DFT results

DFT (PBEsol) predicts that a 2D slab of VSe2 (uniaxial ε = -1.5% along the shortest lattice translation) (remark: doubtful) has a magnetization M of 0.19 μB per atom.
rSCAN predicts that Ca2ZrTiO6 (space group Amm2) has a m_e* of 0.86 mₑ.
hybrid DFT (HSE06) gives CuAu-I AlGaAs2 (uniaxial strain ε = -1% along [100]) a calculated minimum direct band gap of 2.019 eV.
DFT (PBE) gives SnSi5Ge6 (space group Cm) (+2.4% uniaxial strain along [100]) a volume of 23.6 A^3/atom.
GFN1-xTB (tight binding) gives CuPt-ordered Ga2PAs (space group R3m, No. 160) (remark: without LO-TO splitting) a highest-frequency Γ mode without LO–TO splitting of 303 cm^-1.
DFT (PBEsol) predicts that Fe2SnGe (space group P-6m2, No. 187) has an E_f of -0.09 eV per atom.
PET-OMat-S (machine-learned potential) predicts that Li6CS (space group P-6m2, No. 187) has a bulk modulus K of 39 GPa.
PET-MAD-S 1.6+D3(BJ) (machine-learned potential) predicts that GeSnS3Se (space group P3m1) (-4.5% biaxial strain in the (0001) plane, other dimensions held) has an energy difference ΔE with respect to the unstrained lattice of 53.18 meV/atom and an average in-plane stress (tensile positive) of -9.477 GPa.
MACE-MPA-0 (machine-learned potential) predicts that NbW2 (space group Fmmm) (+1.6% biaxial strain in the (001) plane) has a volume of 17.0 A^3/atom.
DFT (LDA) gives SrAlS2F (space group P4/mmm) a bulk modulus K of 92 GPa.
CHGNet 0.3.0 (machine-learned potential) gives rutile NiF2 (space group P42/mnm) a wavenumber of the lowest-lying optical phonon at the Brillouin zone centre (negative if imaginary) of 65.00 cm^-1.
DFT (PBEsol) gives TiF2 (space group Fm-3m, No. 225) a calculated E_gap of 0.21 eV.